[r2SCAN meta-GGA] orthorhombic TaNbO5 in Pnma: single-crystal elastic constant C11 = 170 GPa, single-crystal elastic constant C12 = 78.2 GPa, single-crystal elastic constant C13 = 78.3 GPa, single-crystal elastic constant C22 = 188 GPa, single-crystal elastic constant C23 = 88.1 GPa, single-crystal elastic constant C33 = 142 GPa
[r2SCAN meta-GGA] monoclinic AgAu4Zn in C2/m: single-crystal elastic constant C11 = 168 GPa, single-crystal elastic constant C12 = 128 GPa, single-crystal elastic constant C13 = 116 GPa, single-crystal elastic constant C22 = 157 GPa, single-crystal elastic constant C23 = 127 GPa, single-crystal elastic constant C33 = 178 GPa
[r2SCAN meta-GGA] W2RhPt in P4/mmm: single-crystal elastic constant C11 = 452 GPa, single-crystal elastic constant C12 = 307 GPa, single-crystal elastic constant C13 = 208 GPa, single-crystal elastic constant C33 = 529 GPa, single-crystal elastic constant C44 = 200 GPa, single-crystal elastic constant C66 = 305 GPa
[r2SCAN meta-GGA] monoclinic Mn2Pd3Al in P2/m: single-crystal elastic constant C44 = 71.6 GPa, single-crystal elastic constant C55 = 21.9 GPa, single-crystal elastic constant C66 = 78.8 GPa, single-crystal elastic constant C15 = -13.4 GPa, single-crystal elastic constant C25 = 18.2 GPa, single-crystal elastic constant C35 = 16.3 GPa
[r²SCAN+rVV10] monoclinic PdTe5 in P2/m: single-crystal elastic constant C11 = 61.4 GPa, single-crystal elastic constant C12 = 45.5 GPa, single-crystal elastic constant C13 = 27.9 GPa, single-crystal elastic constant C22 = 101 GPa, single-crystal elastic constant C23 = 28.0 GPa, single-crystal elastic constant C33 = 50.3 GPa
[r2SCAN meta-GGA] hexagonal Mg3AuAl3Si2 in P-62m: single-crystal elastic constant C11 = 166 GPa, single-crystal elastic constant C12 = 52.7 GPa, single-crystal elastic constant C13 = 47.0 GPa, single-crystal elastic constant C33 = 172 GPa, single-crystal elastic constant C44 = 42.9 GPa
[r²SCAN+U] CuFe2V3O12 in P-1: single-crystal elastic constant C11 = 205 GPa, single-crystal elastic constant C12 = 62.8 GPa, single-crystal elastic constant C13 = 69.0 GPa, single-crystal elastic constant C22 = 107 GPa, single-crystal elastic constant C23 = 41.1 GPa, single-crystal elastic constant C33 = 104 GPa
[r²SCAN+rVV10] triclinic NaP15 in P-1: single-crystal elastic constant C24 = 8.8 GPa, single-crystal elastic constant C25 = -2.8 GPa, single-crystal elastic constant C26 = 45.0 GPa, single-crystal elastic constant C34 = -1.7 GPa, single-crystal elastic constant C35 = 1.8 GPa, single-crystal elastic constant C36 = 0.8 GPa
[r²SCAN+rVV10] monoclinic Pb2InBr5 in P21/c: single-crystal elastic constant C46 = -0.3 GPa
[r2SCAN meta-GGA] rhombohedral La4Ge3S12 in R3c: single-crystal elastic constant C11 = 75.3 GPa, single-crystal elastic constant C12 = 43.3 GPa, single-crystal elastic constant C13 = 35.3 GPa, single-crystal elastic constant C33 = 94.5 GPa, single-crystal elastic constant C44 = 23.2 GPa, single-crystal elastic constant C14 = 2.5 GPa
[r2SCAN meta-GGA] monoclinic BaUO2(PO4)F in P21/c: single-crystal elastic constant C44 = 25.7 GPa, single-crystal elastic constant C55 = 21.7 GPa, single-crystal elastic constant C66 = 45.1 GPa, single-crystal elastic constant C15 = 4.6 GPa, single-crystal elastic constant C25 = 3.9 GPa, single-crystal elastic constant C35 = 3.2 GPa
[r2SCAN meta-GGA] ScHfGa2 in Amm2: single-crystal elastic constant C11 = 173 GPa, single-crystal elastic constant C12 = 91.9 GPa, single-crystal elastic constant C13 = 48.6 GPa, single-crystal elastic constant C22 = 160 GPa, single-crystal elastic constant C23 = 53.7 GPa, single-crystal elastic constant C33 = 243 GPa